First-principles data

The reaction [C4H10N]* + Mo(CO)6 → [C4H10N]Mo(CO)5* + CO at a full inhibitor layer of butylamine (bound by BuNH2 → C4H10N* + ½ H2; 5.6 per nm²) on bare TiN(100) (1.78 nm² cell, gas at 10 Pa) was studied in transition-state theory on optB88-vdW//r2SCAN+rVV10 (remark: not checked against measurements; from a constrained structure, not a true saddle; its electronic state is in doubt; with estimated vibrations), where its Arrhenius activation energy of the reaction from the adsorbed state at 250 °C equals 3.94 eV and its log10 k_fwd (k_fwd in s⁻¹, adsorbed reactant) at 250 °C equals -27.3.
Within transition-state theory on ωB97M-V//r2SCAN+rVV10, the reaction MoO2Br* + H2 → MoHO2* + HBr on O-MoO2Br*-bearing hydroxylated monoclinic ZrO2(-111) (4.5 bridging OH per nm²), from O-H* + MoO2Br2 → O-MoO2Br* + HBr (in-plane cell area 1.33 nm², pressure of the gas 10 Pa) (remark: not checked against measurements; the adsorbed and transition states count from slightly different forms of the surface; the reference surface relaxed to a lower form) is found to have an Arrhenius activation energy of the reaction from the adsorbed state at 250 °C of 1.78 eV and a log10 k_fwd (k_fwd in s⁻¹, adsorbed reactant) at 250 °C of -5.7.
Within transition-state theory on rev-vdW-DF2//r2SCAN+rVV10, the reaction [C5H14NSi]* + HfCl4 → Cl* + [C5H14NSi]HfCl3* at a full inhibitor layer of (dimethylamino)trimethylsilane (bound by SiMe3(NMe2) → SiC5H14N* + ½ H2; 1.9 per nm²) on bare Cu(110) (1.08 nm² cell, gas at 10 Pa) (remark: not checked against measurements; from a constrained structure, not a true saddle; the top may be a constrained point on the way into the layer; with estimated vibrations) is found to have an Arrhenius activation energy of the reaction from the adsorbed state at 250 °C of 0.45 eV, a log10 k_fwd (k_fwd in s⁻¹, adsorbed reactant) at 250 °C of 8.8, a base-10 logarithm of the reverse rate coefficient in s⁻¹ at 250 °C of 7.3 and a base-10 logarithm of the per-site forward rate in s⁻¹ at 250 °C, assuming no reverse reaction of 2.4.
Within transition-state theory on optB88-vdW//r2SCAN+rVV10, the reaction Hf(OiPr)4 → C12H27HfO4* + H* (by C-H scission; Hf(OiPr)4 = tetraisopropoxohafnium) at a full inhibitor layer of butanethiol (bound by BuSH → C4H9S* + ½ H2; 6.1 per nm²), less one molecule per cell, on bare W(110) (1.48 nm² cell, gas at 10 Pa) (remark: not checked against measurements; the reference layer relaxed to a lower form; with estimated vibrations) is found to have an Arrhenius activation energy of the reaction from the adsorbed state at 250 °C of 1.31 eV, a log10 k_fwd (k_fwd in s⁻¹, adsorbed reactant) at 250 °C of -3.0, a base-10 logarithm of the reverse rate coefficient in s⁻¹ at 250 °C of 9.1 and a log10 γ (γ = reaction probability per collision) at 250 °C of -13.8.
The reaction [C6H6N]* + Si(OH)(OtBu)3 → OH* + [C6H6N]Si(OtBu)3* (Si(OH)(OtBu)3 = tris(tert-butoxy)(hydroxy)silane) at a full inhibitor layer of aniline (bound by aniline → C6H6N* + ½ H2; 2.6 per nm²) on pristine Mo(110) (in-plane cell area 1.54 nm², pressure of the gas 10 Pa) was studied in transition-state theory on r2SCAN+rVV10 (remark: not checked against measurements; with estimated vibrations), where its Arrhenius activation energy of the reaction from the adsorbed state at 250 °C equals 2.41 eV, its log10 of the attempt frequency for reaction from the adsorbed state in s⁻¹ at 250 °C equals 12.2, its log10 k_fwd (k_fwd in s⁻¹, adsorbed reactant) at 250 °C equals -11.0, its base-10 logarithm of the reverse rate coefficient in s⁻¹ at 250 °C equals -0.3 and its base-10 logarithm of the per-site forward rate in s⁻¹ at 250 °C, assuming no reverse reaction equals -18.0.
The reaction O-H* + Mo(NMe2)4 → O-Mo(NMe2)3* + HNMe2 (Mo(NMe2)4 = tetrakis(dimethylamido)molybdenum) on amorphous HfO2 with 6.7 OH per nm² (1.19 nm² cell, gas at 10 Pa) was studied in transition-state theory on r2SCAN+rVV10 (remark: this method missed its lab check on sticking probabilities; a spin crossing wasn't calculated; a structure isn't fully relaxed; its electronic state is in doubt; one patch of a glass that a learned potential made; the path was followed in a higher electronic state), where its Arrhenius activation energy of the reaction from the adsorbed state at 250 °C equals 0.10 eV, its log10 of the attempt frequency for reaction from the adsorbed state in s⁻¹ at 250 °C equals 13.2 and its log10 k_fwd (k_fwd in s⁻¹, adsorbed reactant) at 250 °C equals 12.3.
The reaction N-H* + RuCp2 → N-Ru(C5H5)* + CpH (RuCp2 = bis(cyclopentadienyl)ruthenium) on a-Si3N4 (F: 4.3 nm⁻², NH: 4.3 nm⁻²) (in-plane cell area 1.16 nm², pressure of the gas 10 Pa) was studied in transition-state theory on HSE06-D3(BJ)//r2SCAN+rVV10 (remark: r2SCAN+rVV10 missed its lab check on sticking probabilities; a higher saddle may lie on the way; its edge-sharing tetrahedra may be unusually reactive; one patch of a glass that a learned potential made; the slab has a lower form), where its Arrhenius activation energy of the reaction from the adsorbed state at 250 °C equals 2.54 eV, its log10 k_fwd (k_fwd in s⁻¹, adsorbed reactant) at 250 °C equals -11.6, its base-10 logarithm of the reverse rate coefficient in s⁻¹ at 250 °C equals 5.0 and its base-10 logarithm of the per-site forward rate in s⁻¹ at 250 °C, assuming no reverse reaction equals -17.5.
The reaction O-H* + Mo(MeCp)(CO)2(NO) → O-Mo(CO)2(NO)* + MeCpH (Mo(MeCp)(CO)2(NO) = dicarbonyl(methylcyclopentadienyl)(nitrosyl)molybdenum) at a full inhibitor layer of bis(dimethylamino)dimethylsilane (bound by SiMe2(NMe2)2 + H* → SiC4H12N* + C2H7N; 2.1 per nm²), less one molecule per cell, on amorphous SiO2 with 4.1×10¹⁴ OH/cm² (in-plane cell area 1.45 nm², pressure of the gas 10 Pa) was studied in transition-state theory on optB88-vdW//r2SCAN+rVV10 (remark: not checked against measurements; a higher saddle may lie on the way; an unconfirmed saddle; one patch of a glass that a learned potential made; the reference layer relaxed to a lower form; the slab has a lower form; with estimated vibrations), where its Arrhenius activation energy of the reaction from the adsorbed state at 250 °C equals 1.70 eV, its log10 k_fwd (k_fwd in s⁻¹, adsorbed reactant) at 250 °C equals -4.5, its base-10 logarithm of the reverse rate coefficient in s⁻¹ at 250 °C equals 3.0 and its log10 γ (γ = reaction probability per collision) at 250 °C equals -13.7.
Within transition-state theory on optB88-vdW//r2SCAN+rVV10, the reaction C2H5O* + H2 → EtOH + H* at a full inhibitor layer of ethanol (bound by EtOH → C2H5O* + H*; 5.1 per nm²) on clean C54-TiSi2(001) (in-plane cell area 1.57 nm², pressure of the gas 10 Pa) (remark: r2SCAN+rVV10 missed its lab check on layers' densities and losses; the reference surface relaxed to a lower form; the slab has a lower form; the surface rearranged as it relaxed) is found to have an Arrhenius activation energy of the reaction from the adsorbed state at 250 °C of 0.89 eV, a log10 k_fwd (k_fwd in s⁻¹, adsorbed reactant) at 250 °C of -0.1 and a log10 γ (γ = reaction probability per collision) at 250 °C of -14.8.
Within transition-state theory on optB88-vdW//r2SCAN+rVV10, the reaction Ru(EtCp)2 → C14H17Ru* + H* (by C-H scission; Ru(EtCp)2 = bis(ethylcyclopentadienyl)ruthenium) at a full inhibitor layer of acetone (bound by acetone → C3H5O* + ½ H2; 4.4 per nm²) on bare Ru(0001) (1.57 nm² cell, gas at 10 Pa) (remark: not checked against measurements; a spectator ligand has slipped on or left its metal; an unconfirmed saddle; the inhibitors move aside, over an unknown barrier; with estimated vibrations) is found to have an Arrhenius activation energy of the reaction from the adsorbed state at 250 °C of 2.72 eV, a log10 k_fwd (k_fwd in s⁻¹, adsorbed reactant) at 250 °C of -13.4, a base-10 logarithm of the reverse rate coefficient in s⁻¹ at 250 °C of -0.2 and a log10 γ (γ = reaction probability per collision) at 250 °C of -23.7.
The reaction MoO2Cl2 → MoOCl2* + O* at a full inhibitor layer of aniline (bound by aniline → C6H6N* + ½ H2; 3.9 per nm²) on bare TaN(100) (cubic, distorted) (in-plane cell area 1.54 nm², pressure of the gas 10 Pa) was studied in transition-state theory on optB88-vdW//r2SCAN+rVV10 (remark: not checked against measurements; from a constrained structure, not a true saddle; its electronic state is in doubt; other bonds change too; the adsorbed precursor is ionized, so this holds only at about one per cell; the ideal slab's distortion is peculiar to this cell; with estimated vibrations), where its Arrhenius activation energy of the reaction from the adsorbed state at 400 °C equals 0.48 eV and its log10 k_fwd (k_fwd in s⁻¹, adsorbed reactant) at 400 °C equals 6.3.
Within transition-state theory on optB88-vdW//r2SCAN+rVV10, the reaction O-H* + Ru(tmm)(CO)3 → O-Ru(CO)3(tmm·H)* (Ru(tmm)(CO)3 = tricarbonyl(trimethylenemethane)ruthenium) on GaN(0001) with θ(OH) = 0.75 and θ(H2O) = 0.25 per top-layer Ga atom (in-plane cell area 1.05 nm², pressure of the gas 10 Pa) (remark: r2SCAN+rVV10 missed its lab check on sticking probabilities; other bonds change too; the polar slab has an unscreened field; the slab has a lower form; with estimated vibrations) is found to have an Arrhenius activation energy of the reaction from the adsorbed state at 250 °C of 1.19 eV, a log10 k_fwd (k_fwd in s⁻¹, adsorbed reactant) at 250 °C of 0.5 and a base-10 logarithm of the per-site forward rate in s⁻¹ at 250 °C, assuming no reverse reaction of -7.5.
Within transition-state theory on r2SCAN+rVV10, the reaction [C6H5N]H* + MoCl5 → [C6H5N]MoCl4* + HCl at a full inhibitor layer of aniline (bound by aniline + OH* → C6H6N* + H2O; 4.9 per nm²) on (0001)-oriented wurtzite ZnO with a hydroxyl-terminated surface carrying 5.6 bridged OH groups/nm² (in-plane cell area 1.44 nm², pressure of the gas 10 Pa) (remark: not checked against measurements; from a constrained structure, not a true saddle; the adsorbed precursor is ionized, so this holds only at about one per cell; the polar slab has an unscreened field; with estimated vibrations) is found to have an Arrhenius activation energy of the reaction from the adsorbed state at 400 °C of 4.13 eV, a log10 of the attempt frequency for reaction from the adsorbed state in s⁻¹ at 400 °C of 12.0 and a log10 k_fwd (k_fwd in s⁻¹, adsorbed reactant) at 400 °C of -18.9.
Within transition-state theory on rev-vdW-DF2//r2SCAN+rVV10, the reaction Hf(NMe2)4 → C8H23HfN4* + H* (by C-H scission; Hf(NMe2)4 = tetrakis(dimethylamido)hafnium) at a full inhibitor layer of acetic acid (bound by AcOH → C2H3O2* + ½ H2; 7.2 per nm²), less one molecule per cell, on pristine Pt(111) (in-plane cell area 1.67 nm², pressure of the gas 10 Pa) (remark: not checked against measurements; from a constrained structure, not a true saddle; with estimated vibrations) is found to have an Arrhenius activation energy of the reaction from the adsorbed state at 250 °C of 1.60 eV, a log10 k_fwd (k_fwd in s⁻¹, adsorbed reactant) at 250 °C of -2.4 and a log10 γ (γ = reaction probability per collision) at 250 °C of -14.3.
Within transition-state theory on r2SCAN+rVV10, the reaction [C4H9S]* + Ru(EtCp)2 → EtCp* + [C4H9S]Ru(EtCp) (Ru(EtCp)2 = bis(ethylcyclopentadienyl)ruthenium) at a full inhibitor layer of butanethiol (bound by BuSH + OH* → C4H9S* + H2O; 5.8 per nm²), less one molecule per cell, on La2O3(0001) (hexagonal, hydroxylated, 10.0 OH/nm²) (in-plane cell area 1.20 nm², pressure of the gas 10 Pa) (remark: not checked against measurements; from a constrained structure, not a true saddle; other bonds change too; the slab has a lower form; the surface has many forms, and lower ones may exist; with estimated vibrations) is found to have an Arrhenius activation energy of the reaction from the adsorbed state at 250 °C of 6.30 eV, a log10 of the attempt frequency for reaction from the adsorbed state in s⁻¹ at 250 °C of 12.8, a log10 k_fwd (k_fwd in s⁻¹, adsorbed reactant) at 250 °C of -47.9 and a log10 γ (γ = reaction probability per collision) at 250 °C of -59.5.
The reaction [C4H9S]* + MoO2Cl2 → Cl* + [C4H9S]MoO2Cl at a full inhibitor layer of butanethiol (bound by BuSH → C4H9S* + ½ H2; 5.7 per nm²) on bare Ir(111) (1.59 nm² cell, gas at 10 Pa) was studied in transition-state theory on r2SCAN+rVV10 (remark: not checked against measurements; from a constrained structure, not a true saddle; the top may be a constrained point on the way into the layer; with estimated vibrations), where its Arrhenius activation energy of the reaction from the adsorbed state at 400 °C equals 2.17 eV, its log10 of the attempt frequency for reaction from the adsorbed state in s⁻¹ at 400 °C equals 12.2, its log10 k_fwd (k_fwd in s⁻¹, adsorbed reactant) at 400 °C equals -4.1 and its log10 γ (γ = reaction probability per collision) at 400 °C equals -16.8.
Within transition-state theory on rev-vdW-DF2//r2SCAN+rVV10, the reaction O-H* + MoO2Cl2 → O-MoO2Cl* + HCl at a full inhibitor layer of pyridine (bound by pyridine → C5H4N* + H*; 2.0 per nm²) on amorphous MoO3 with 4.1 OH/nm² (model of the native oxide on Mo) (in-plane cell area 1.46 nm², pressure of the gas 10 Pa) (remark: not checked against measurements; a structure isn't fully relaxed; from a constrained structure, not a true saddle; its electronic state is in doubt; one patch of a glass that a learned potential made; with estimated vibrations) is found to have an Arrhenius activation energy of the reaction from the adsorbed state at 400 °C of 0.72 eV and a log10 k_fwd (k_fwd in s⁻¹, adsorbed reactant) at 400 °C of 7.4.
The reaction [C2H5S2]* + MoCl5 → Cl* + [C2H5S2]MoCl4 at a full inhibitor layer of 1,2-ethanedithiol (bound by ethanedithiol + OH* → C2H5S2* + H2O; 2.7 per nm²) on amorphous Al2O3 with 7.2×10¹⁴ OH/cm² (in-plane cell area 1.11 nm², pressure of the gas 10 Pa) was studied in transition-state theory on HSE06-D3(BJ)//r2SCAN+rVV10 (remark: not checked against measurements; an unconfirmed saddle; one patch of a glass that a learned potential made; the slab has a lower form; with estimated vibrations), where its Arrhenius activation energy of the reaction from the adsorbed state at 400 °C equals 0.30 eV, its log10 k_fwd (k_fwd in s⁻¹, adsorbed reactant) at 400 °C equals 11.0 and its base-10 logarithm of the reverse rate coefficient in s⁻¹ at 400 °C equals 7.6.
Within transition-state theory on rev-vdW-DF2//r2SCAN+rVV10, the reaction Si-H* + MoF6 → Si-F* + MoHF5 on H-terminated Si0.5Ge0.5(100)-(2×1) (one H per dimer atom) (in-plane cell area 1.22 nm², pressure of the gas 10 Pa) (remark: this method missed its lab check on sticking probabilities; an electron probably moves on adsorption; one random arrangement of the alloy; the path was followed in a higher electronic state) is found to have an Arrhenius activation energy of the reaction from the adsorbed state at 250 °C of 0.93 eV and a log10 k_fwd (k_fwd in s⁻¹, adsorbed reactant) at 250 °C of 2.1.
Within transition-state theory on r2SCAN+rVV10, the reaction WCl4* + H2 → WHCl3* + HCl on Cu2O(100) with 5.6 bridging OH per nm² (a model of copper's native oxide), carrying the product of O-H* + WCl5 → O-WCl4* + HCl (in-plane cell area 1.43 nm², pressure of the gas 10 Pa) (remark: not checked against measurements) is found to have an Arrhenius activation energy of the reaction from the adsorbed state at 250 °C of 1.03 eV, a log10 of the attempt frequency for reaction from the adsorbed state in s⁻¹ at 250 °C of 13.1, a log10 k_fwd (k_fwd in s⁻¹, adsorbed reactant) at 250 °C of 3.2, a base-10 logarithm of the reverse rate coefficient in s⁻¹ at 250 °C of 11.9, an Arrhenius activation energy for desorption of the gaseous product at 250 °C of 0.39 eV and a log10 of the pre-exponential of the product desorption step in s⁻¹ at 250 °C of 14.9.
The reaction O-H* + MoO2Cl2 → O-MoO2Cl* + HCl on hydroxylated rutile SnO2(110), with 4.7 terminal OH and 4.7 bridging OH per nm² (1.29 nm² cell, gas at 10 Pa) was studied in transition-state theory on optB88-vdW//r2SCAN+rVV10 (remark: r2SCAN+rVV10 missed its lab check on sticking probabilities; sensitive to the slab's thickness), where its Arrhenius activation energy of the reaction from the adsorbed state at 250 °C equals 0.61 eV, its log10 k_fwd (k_fwd in s⁻¹, adsorbed reactant) at 250 °C equals 7.5, its base-10 logarithm of the reverse rate coefficient in s⁻¹ at 250 °C equals 9.6 and its log10 γ (γ = reaction probability per collision) at 250 °C equals -2.7.
Within transition-state theory on rev-vdW-DF2//r2SCAN+rVV10, the reaction Ru(EtCp)2 → C14H17Ru* + H* (by C-H scission; Ru(EtCp)2 = bis(ethylcyclopentadienyl)ruthenium) at a full inhibitor layer of aniline (bound by aniline → C6H6N* + ½ H2; 4.3 per nm²) on bare (110) face of NiAl (in-plane cell area 0.92 nm², pressure of the gas 10 Pa) (remark: not checked against measurements; from a constrained structure, not a true saddle; with estimated vibrations) is found to have an Arrhenius activation energy of the reaction from the adsorbed state at 250 °C of 3.84 eV, a log10 k_fwd (k_fwd in s⁻¹, adsorbed reactant) at 250 °C of -23.0 and a log10 γ (γ = reaction probability per collision) at 250 °C of -35.7.